compound & symmetry & case & functional & remark & result \\
\hline
CaSi & Cmcm, No. 63 & - & PBEsol + defect scattering theory & not checked against measurements & ρ$_{0}$ per at.% excess Ca (dilute limit, Si vacancies) 87.2 μΩ-cm \\
H at an interstitial site in amorphous In-Ga-Zn oxide (In:Ga:Zn = 2:3:1 at. ratio) & - & - & HSE06 (relaxed in HSE06) & a learned potential made the glass; not checked against measurements; some of its traps are shallow in r2SCAN, and may ionise in a larger cell & standard deviation σ across sites of the energy of H bound as O–H beside two trapped electrons with respect to hydridic H, both at charge -1 0.39 eV \\
amorphous Ga-Zn oxide (Ga:Zn = 5:1) & - & Ga atom (bonded to 4 O; 3.39 Å from the defect) at interstitial H (charge +1; as a hydroxyl; nearest metals Ga at 2.4 Å, Ga at 2.6 Å, Ga at 2.6 Å, Ga at 2.8 Å and Ga at 3.4 Å) & HSE06 on r2SCAN geometries & such values missed their lab check; a learned potential made the glass; includes a lasting rearrangement of the glass & ⁷¹Ga quadrupolar coupling constant C_Q -10.9 MHz \\
single Ru_Mo defect on a site 2.3 Å under the stepped (321) surface of Mo & - & - & r2SCAN+rVV10 on rescaled rev-vdW-DF2 geometries & the same calculation in rev-vdW-DF2 missed its lab check on pure metals & substitution energy of Ru for Mo relative to bulk Ru and bulk Mo 0.80 eV; energy of the impurity at this site relative to the same kind of site 4.0 Å deep (negative means more stable here) 0.26 eV \\
MeSH adsorbed on diamond(100)-(2×1), with one H on each dimer atom & - & undissociated, 0.99 molecules/nm² & r2SCAN+rVV10 & not checked against measurements & adsorption energy E$_{ads}$ (negative = exothermic) -0.25 eV \\
clean (110) surface of tungsten & - & reaction Mo(PhEt)2 → C16H19Mo* + H* (by C-H scission; Mo(PhEt)2 = bis(ethylbenzene)molybdenum) at a full inhibitor layer of ethanol (bound by EtOH → C2H5O* + ½ H2; 6.7 per nm²), less one molecule per cell,, in-plane cell area 1.48 nm², pressure of the gas 10 Pa & transition-state theory on optB88-vdW//r2SCAN+rVV10 & not checked against measurements; an unconfirmed saddle; the inhibitors move aside, over an unknown barrier; the reference layer relaxed to a lower form; with estimated vibrations & Arrhenius activation energy for reaction from the adsorbed state (250 °C) 1.17 eV; log10(k/s⁻¹) from the adsorbed state at 250 °C 0.3; common logarithm of the rate coefficient for the reverse process (per second) at 250 °C 3.6; log10 of the probability of reaction per gas-surface collision at 250 °C -12.9 \\
the intermediate in the aqueous oxidation of the Si-Ge bond of SiH(GeH3)(SiH3)-GeH3 (a cluster model of SiGe) by H2O2 & - & 3 further explicit waters, etchant at 1 mol/L, multistep oxidation; at this point: adduct & ωB97M-V/SMD//B3LYP-D4 & - & Si-Ge Wiberg bond order (bond to the leaving group) 0.93; intrinsic atomic orbital (IAO) charge on the Si center 0.38 e; IAO charge on the leaving Ge 0.19 e; Wiberg bond index (WBI) for the new Si-O bond 0.33 \\
gaseous Mo(CF3)F5 & - & name: pentafluoro(trifluoromethyl)molybdenum & ωB97M-V without VV10//ωB97X-D3(BJ) & - & molecular dipole moment 0.09 D \\